Zn on Si's site next to a vacancy of Si in diamond cubic Si (Fd-3m) (charge -2, spin 1, about C3v symmetry, nucleus: Si with 4 Si at 2.36 to 2.37 Å, 3.99 Å from the atom with the most spin, mean of 3 alike) was studied in PBEsol on HSE06 geometries (remark: the isotropic part lacks core polarization), where its ²⁹Si isotropic hf coupling (A$_{xx}$ + A$_{yy}$ + A$_{zz}$)/3 equals -9.03 MHz and its A$_{dip}$(²⁹Si) (A∥ = A$_{iso}$ + 2A_dip) equals -1.27 MHz. Within DD-PBE0 on HSE06 geometries, the $\mathrm{P_{C}}$–$\mathrm{V_{C}}$ pair in 4H-CSi (P6$_3$mc, No. 186) (4H polytype, charge +2, spin 1/2, on the quasi-cubic site of C and the quasi-cubic site of C, about C1 symmetry, nucleus: Si with 2 C at 1.87 Å, 1 P at 2.21 Å and 1 Si at 2.63 Å, 3.23 Å from the atom with the most spin) (remark: the isotropic part lacks core polarization) is found to have a ²⁹Si isotropic hf coupling (A$_{xx}$ + A$_{yy}$ + A$_{zz}$)/3 of -158 MHz and an A$_{dip}$(²⁹Si) (A∥ = A$_{iso}$ + 2A_dip) of -14.6 MHz.